| Crystal | Functional | F_vib(50 K) [meV/atom] | F_vib(100 K) [meV/atom] | F_vib(200 K) [meV/atom] | F_vib(298 K) [meV/atom] | F_vib(600 K) [meV/atom] | F_vib(1000 K) [meV/atom] |
|---|---|---|---|---|---|---|---|
| Lu2CdS4 thiospinel | r2SCAN | 33 | 29 | 10 | -20 | -153 | -389 |